DFT results

At the r2SCAN+rVV10 level, Pnma HfSi(110) on Fm-3m SrS(100) (remark: this method failed a lab check: work of separation) shows a work of separation per unit area of 0.961 J/m^2.